With r2SCAN, we obtain for the (100) face of potassium manganese chloride (KMnCl₃) (P4/mbm, No. 127) (slab thickness = 6.9 Å) (remark: not the ground state) an electron affinity of 2.9 eV. With optPBE-vdW, we obtain for a neutral Sb-site vacancy (next to 1 Al and 3 Ga) in Ga₂Al₂AsSb₃ (P3m1, No. 156) (32-atom cell, μ_i = μ_i(pure element)) (remark: doubtful: it includes the strain energy of another functional's geometry) a formation energy of 2.3 eV. Calculations on SrCaScCuO₆ (F4̄3m, No. 216) with LDA+U yield a volume of 11 Å³/atom. With PBEsol, we obtain for Al substituting for Ga in ScZn2Ga2 (I4/mmm) (1 in 10) a substitution energy of 0.3 eV. Calculations on Mg14AlSn (Amm2) with PBEsol (remark: doubtful) yield a density of states within about 0.4 eV of the Fermi level of 0.384 states/eV per atom. Calculations on Ca₄BiSb₃O₁₄ (C2/m, No. 12) with r2SCAN yield a formation energy of -2.3 eV/atom. With HSE06, we obtain for the (112̄0) face of AgCu₃Al₂ intermetallic (P3m1, No. 156) (slab thickness = 4.1 Å) a theoretical band gap of 0.0 eV. With HSEsol, we obtain for the (101̄0) face of ScAuSn intermetallic (P6₃mc, No. 186) (slab thickness = 3.9 Å) (remark: doubtful: it includes the strain energy of another functional's geometry) a surface energy of 1.5 J/m2. With r2SCAN, we obtain for InAl2BP4 (Amm2) an elastic Debye temperature of 493.0 K. Calculations on the (112̄0) face of platinum nickel fluoride (PtNiF₂) (R3̄m, No. 166) (slab thickness = 4.2 Å) with r²SCAN+rVV10 yield a work function of 4.4 eV. With AM05, we obtain for a neutral Zr-on-Ni antisite in ZrNiSi (Pnma) (24-atom cell) a density of states within about 0.4 eV of the Fermi level of 0.578 states/eV per atom. With HISS+SOC, we obtain for Mg₃Y₂Au₂ intermetallic (Cmmm, No. 65) a theoretical band gap of 0.0 eV.